Calculated properties

## Hf2TiSiO8 (I-4m2), at 3 GPa
DFT-r2SCAN results
unit-cell parameter a: 6.642 Å
lattice constant c: 6.154 Å
mass density: 6.861 g/cm³
⟨dNN⟩: 1.772 Å
min. Ti–1NN distance: 1.781 Å
maximum first-shell Ti–neighbour separation r_max: 1.781 Å

## tetragonal Ag2MgBa3 (P4/mmm, No. 123)
DFT-r2SCAN results
unit-cell parameter a: 4.139 Å
lattice constant c: 12.78 Å
mass density: 4.945 g/cm³
⟨dNN⟩: 3.573 Å
avg. distance from Ba to its 13 NNs: 3.808 Å

## CaF2-type iron disilicide
DFT-r2SCAN results
unit-cell parameter a: 5.343 Å
mass density: 4.877 g/cm³
⟨dNN⟩: 2.314 Å
min. Si–1NN distance: 2.314 Å
maximum first-shell Si–neighbour separation r_max: 2.314 Å
expt.: a = 5.43 Å (γ, cubic CaF2 type, metastable phase); FeSi2 (β, Cmce): density 4.93 g/cm³ (300 K)

## tetragonal Sc2Te (I4/mmm, No. 139)
DFT-r2SCAN results
unit-cell parameter a: 4.110 Å
lattice constant c: 16.09 Å
mass density: 5.316 g/cm³
⟨dNN⟩: 2.926 Å
min. Sc–1NN distance: 2.906 Å
maximum first-shell Sc–neighbour separation r_max: 3.023 Å

## monoclinic AgCsF5 (C2/m, No. 12)
DFT-PBEsol results
remark: doubtful
unit-cell parameter a: 11.04 Å

## tetragonal ordered Ta0.5Nb0.5Mo (P4/mmm, No. 123)
DFT-r2SCAN results
unit-cell parameter a: 3.217 Å
lattice constant c: 6.436 Å
mass density: 11.61 g/cm³
⟨dNN⟩: 2.785 Å
closest interatomic contact involving molybdenum: 2.785 Å

## tetragonal Ga4Ti2Lu (I4/mmm, No. 139)
DFT-r2SCAN results
unit-cell parameter a: 6.641 Å
lattice constant c: 5.443 Å
mass density: 7.603 g/cm³
⟨dNN⟩: 2.679 Å
min. Ga–1NN distance: 2.616 Å
maximum first-shell Ga–neighbour separation r_max: 2.898 Å
expt.: a = 6.662, c = 5.484 Å (YbMo2Al4 type)

## orthorhombic ordered InP0.75Sb0.25 (Amm2, No. 38)
DFT-r2SCAN results
unit-cell parameter a: 4.288 Å
unit-cell parameter b: 8.595 Å
lattice constant c: 12.15 Å
mass density: 4.997 g/cm³
⟨dNN⟩: 2.593 Å
min. In–1NN distance: 2.547 Å

## SnSiGe2 (P3m1), at 4.5 GPa
DFT-r2SCAN results
unit-cell parameter a: 4.023 Å
lattice constant c: 6.701 Å
mass density: 5.163 g/cm³
⟨dNN⟩: 2.450 Å
min. Ge–1NN distance: 2.419 Å
maximum first-shell Ge–neighbour separation r_max: 2.530 Å

## orthorhombic WO3 (tungsten trioxide) (Pbcn, No. 60)
DFT-HSE06 results
unit-cell parameter a: 7.561 Å
unit-cell parameter b: 7.731 Å
lattice constant c: 7.556 Å
mass density: 6.973 g/cm³
expt.: density 7.16 g/cm³ (rhombic)

## rhombohedral TaAlPb2O6 (R-3, No. 148)
DFT-PBEsol results
unit-cell parameter a: 5.535 Å
lattice constant c: 13.56 Å
mass density: 9.948 g/cm³
⟨dNN⟩: 2.097 Å

## In3AlPAs3 (R3m), +3% uniaxial strain along [1-100]
DFT-HSE06 results
unit-cell parameter a: 4.291 Å
lattice constant c: 41.02 Å
mass density: 4.874 g/cm³
⟨dNN⟩: 2.546 Å
min. In–1NN distance: 2.554 Å
maximum first-shell In–neighbour separation r_max: 2.653 Å

## tetragonal ZrTiGe (P4/nmm, No. 129)
DFT-PBEsol results
unit-cell parameter a: 3.819 Å
lattice constant c: 7.376 Å
mass density: 6.535 g/cm³
⟨dNN⟩: 2.625 Å
avg. distance from Zr to its 8 NNs: 2.781 Å

## monoclinic AgGeTaO5 (C2/c, No. 15)
DFT-r2SCAN results
unit-cell parameter a: 6.910 Å
unit-cell parameter b: 9.010 Å
lattice constant c: 7.466 Å
mass density: 6.969 g/cm³
⟨dNN⟩: 1.881 Å
cell angle beta (conventional cell): 115.1 °

## orthorhombic Hg2Cd3S4Te (Imm2, No. 44)
DFT-r2SCAN results
unit-cell parameter a: 4.288 Å
unit-cell parameter b: 4.292 Å
lattice constant c: 29.77 Å
mass density: 6.027 g/cm³
⟨dNN⟩: 2.587 Å
min. Hg–1NN distance: 2.575 Å

## monoclinic Mg3RbCsSiAs4 (P2, No. 3)
DFT-r2SCAN results
unit-cell parameter a: 6.122 Å
unit-cell parameter b: 6.115 Å
lattice constant c: 8.011 Å
mass density: 3.678 g/cm³
⟨dNN⟩: 2.757 Å
cell angle beta (conventional cell): 111.3 °

## TlNbO3 (P4mm)
DFT-HSE06 results
unit-cell parameter a: 3.804 Å
lattice constant c: 5.723 Å
mass density: 6.922 g/cm³
⟨dNN⟩: 2.068 Å

## rhombohedral ordered GeSe0.5Te0.5 (R3m, No. 160), (0001)-plane biaxial strain: +3%
rev-vdW-DF2 results
unit-cell parameter a: 4.105 Å
lattice constant c: 22.69 Å
mass density: 5.293 g/cm³
⟨dNN⟩: 2.754 Å
min. Te–1NN distance: 2.829 Å
maximum first-shell Te–neighbour separation r_max: 2.829 Å

## tetragonal ZnLaCa (I4mm, No. 107)
DFT-r2SCAN results
unit-cell parameter a: 3.661 Å
lattice constant c: 13.72 Å
mass density: 4.412 g/cm³
⟨dNN⟩: 3.169 Å

## orthorhombic Al6P5As (C222, No. 21), pressurized to 2 GPa
DFT-r2SCAN results
unit-cell parameter a: 5.466 Å
unit-cell parameter b: 16.39 Å
lattice constant c: 5.466 Å
mass density: 2.655 g/cm³
⟨dNN⟩: 2.360 Å
min. P–1NN distance: 2.354 Å

## orthorhombic GaFe5 (Cmmm, No. 65), (001)-plane biaxial strain: +0.8%
DFT-r2SCAN results
unit-cell parameter a: 4.013 Å
unit-cell parameter b: 12.00 Å
lattice constant c: 3.028 Å
mass density: 7.950 g/cm³
⟨dNN⟩: 2.490 Å
min. Ga–1NN distance: 2.514 Å

## IrAl5 (Pmmm)
DFT-r2SCAN results
unit-cell parameter a: 2.862 Å
unit-cell parameter b: 3.792 Å
lattice constant c: 8.239 Å
mass density: 6.076 g/cm³
⟨dNN⟩: 2.663 Å
min. Ir–1NN distance: 2.690 Å

## triclinic AgYNa2I5Br (P1, No. 1)
DFT-HSE06 results
unit-cell parameter a: 7.800 Å
unit-cell parameter b: 7.821 Å
lattice constant c: 8.512 Å
mass density: 4.075 g/cm³
⟨dNN⟩: 2.850 Å

## Ba2SrS3 (Immm)
DFT-PBEsol results
unit-cell parameter a: 4.389 Å
unit-cell parameter b: 6.239 Å
lattice constant c: 13.21 Å
mass density: 4.209 g/cm³
⟨dNN⟩: 3.070 Å